Simulation summary

Mg$_{3}$Co$_{2}$Ru (P$\bar{3}$m1) | DFT-PBEsol | formation enthalpy 0.23 eV/atom
Co$_{2}$NbMoS$_{6}$ (P3m1) | r2SCAN+rVV10 | cell volume per atom 17.1 Å³/atom
La$_{2}$NiSnS$_{6}$ (P$\bar{1}$) | r2SCAN+rVV10 | highest magnetic moment on any atom 1.41 μ_B | J$_{s}$ 0.00 T | energy gain of the FM state over the most stable alternative spin configuration -12 meV per magnetic atom
NbVS$_{4}$ (Pmma) | r2SCAN+rVV10 | highest magnetic moment on any atom 1.13 μ_B | J$_{s}$ 0.00 T | energy gain of the FM state over the most stable alternative spin configuration -11 meV per magnetic atom
Au$_{2}$AlP$_{3}$S$_{12}$ (P$\bar{4}$2m) | rev-vdW-DF2 | theoretical E$_{g}$ 0.77 eV
MgFe$_{5}$As$_{6}$ (P2$_{1}$/m) | DFT (r2SCAN) | K$_{0}$ 68 GPa
Ag$_{3}$VO$_{4}$ (P2$_{1}$2$_{1}$2) | DFT (r2SCAN) | volumetric mass density 6.45 g/cm^3 | signed distance to the hull of all other phases (positive above) 42 meV per atom | atomization energy per atom 4.30 eV/atom
Ta(BF$_{4}$)F$_{4}$ (C2/m) | r2SCAN+rVV10 | volumetric mass density 3.96 g/cm^3 | signed distance to the hull of all other phases (positive above) 37 meV per atom | atomization energy per atom 5.44 eV/atom
RuSbTe$_{4}$ (P2/m), no spin | r2SCAN+rVV10 | theoretical E$_{g}$ 0.00 eV
KMn$_{3}$Fe$_{2}$O$_{8}$(OH)$_{3}$ (P6$_{3}$/m) | r2SCAN+U | cell volume per atom 9.6 Å³/atom
Bi$_{2}$Fe$_{2}$O$_{7}$ (Ima2) | DFT (r2SCAN) | highest magnetic moment on any atom 3.66 μ_B | J$_{s}$ 0.00 T | energy gain of the FM state over the most stable alternative spin configuration -73 meV per magnetic atom
Cu$_{2}$O(O$_{2}$) (P2/c) | r2SCAN+U | K$_{0}$ 125 GPa
FeO (P4$_{2}$/mmc) | r2SCAN+U | K$_{0}$ 141 GPa [observed: FeO (wüstite, Fm-3m): bulk modulus 157 GPa (adiabatic, nonstoichiometric oxide)]
Cr2ZrO4 (I41/a) | a test of r2SCAN's magnetic order (no splitting calculated) (remark: not an altermagnet) | average altermagnetic spin splitting (HSE06) 0.000 eV
Mn$_{4}$Fe$_{5}$ (P2$_{1}$/m) | DFT (r2SCAN) | volumetric mass density 7.28 g/cm^3 | signed distance to the hull of all other phases (positive above) 80 meV per atom | atomization energy per atom 3.95 eV/atom | total density of states (TDOS) at E$_{F}$ 0.60 per eV per atom
Al$_{4}$Ge$_{3}$ (R$\bar{3}$m) | DFT (r2SCAN) | theoretical E$_{g}$ 0.00 eV
perovskite CuSeO3 (Pnma) | r2SCAN+U+rVV10 | modulus of rigidity 44 GPa | elastic modulus 110 GPa
CaVC (Cmcm), no spin | DFT (r2SCAN) | cell volume per atom 20.8 Å³/atom
Zr$_{2}$GeN$_{4}$ (I$\bar{4}$2d) | the learned potential PET-MAD, at its own relaxed structure and not DFT's | V$_{0}$ (MLIP-relaxed structure) 12.93 Å³/atom | formation energy from a machine learning potential at its own optimized geometries -1.173 eV/atom | formation energy with respect to competing phases, with relaxations and energies from the same ML interatomic potential 95 meV per atom
LiAlO2 (I-42d), (101) surface | r2SCAN+rVV10 | surface energy per unit area 1.84 J/m^2
Y2CoVN4 (P21) | DFT (r2SCAN) | highest magnetic moment on any atom 0.73 μ_B | J$_{s}$ 0.00 T
La4SbO4I (P-1), (001) surface | r2SCAN+D4 (remark: may be polar) | surface energy per unit area 1.25 J/m^2
Zr$_{2}$WSe$_{7}$ (P2$_{1}$/m) | r2SCAN+rVV10 | formation enthalpy -1.05 eV/atom
MoSiO5 (I4mm) | r2SCAN+rVV10 | volumetric mass density 3.34 g/cm^3 | signed distance to the hull of all other phases (positive above) 305 meV per atom | atomization energy per atom 5.78 eV/atom